DFT results

Formula & Space group & Functional & Hole effective mass (harmonic mean over directions) [m₀] \\
\hline
rhombohedral SrLaAsS & R3m & r2SCAN meta-GGA & 0.619 \\
monoclinic AgGaSeSO$_8$ & Cm & HSE06 hybrid DFT & 3.312 \\